When tetragonal Hg3S2Se (P-4m2, tetragonal) is calculated with B3LYP, the calculated energy band gap is 0.4 eV.
We ran HSE06 on tetragonal Sr2Ba2Se3Te (I4/mmm, tetragonal) and found that its calculated minimum direct energy gap is 2.669 eV and its hole eff. mass (directional harmonic avg.) is 0.435 m_0.
When hexagonal Os2SrO6 (P6_3/mcm, hexagonal) is calculated with MACE-MPA-0 (machine-learned potential), the average volume per atom is 15 Å³/atom.
We ran vdW-DF3-opt2 on tetragonal In5Ta4Zn (P4/mmm, tetragonal) and found that its heat of formation is 0.2 eV per atom.